Computed values

Calculations on Ti2ReIr (Cmcm) with r²SCAN yield a magnetic moment of 0.0 μB per atom.